Na2Mn2AsSb (P4mm) / PBE0 / maximum spin magnetic moment on a single atom: 4.161 μB
CsFeZrO4 (Imm2, orthorhombic) / r2SCAN meta-GGA / maximum spin magnetic moment on a single atom: 3.960 μB
Mn4V2O9 (P-3c1, trigonal) / r2SCAN meta-GGA / maximum spin magnetic moment on a single atom: 4.420 μB
AgAlV3O8 (Cm, monoclinic) / PBE+U / maximum spin magnetic moment on a single atom: 1.100 μB
Hf5CrIn2 (I4/mcm, tetragonal) / GGA-PBE / maximum spin magnetic moment on a single atom: 0.000 μB
LaFe9Si4 (I4/mcm, tetragonal) / GGA-PBE / maximum spin magnetic moment on a single atom: 1.710 μB
Rb2CaMnF6 (P4/mmm, tetragonal) / PBE+U / maximum spin magnetic moment on a single atom: 4.670 μB
Cs2LiCoF6 (P-3m1) / r2SCAN meta-GGA / maximum spin magnetic moment on a single atom: 3.200 μB
TlMnNiF6 (Imma, orthorhombic) / r2SCAN meta-GGA / maximum spin magnetic moment on a single atom: 3.780 μB
MoVS3Te (P3m1, trigonal), +2.4% biaxial (0001) strain at constant perpendicular cell length / PBE+D3(BJ) / maximum spin magnetic moment on a single atom: 0.625 μB / energy difference ΔE with respect to the unstrained lattice: 13.89 meV atom⁻¹ / mean in-plane normal stress in the tension-positive convention: 5.020 GPa
TiTaO4 (P-4m2, tetragonal) / HSE06 hybrid DFT / maximum spin magnetic moment on a single atom: 0.700 μB
Na2MnNiF6 (R-3, rhombohedral) / r2SCAN meta-GGA / maximum spin magnetic moment on a single atom: 4.580 μB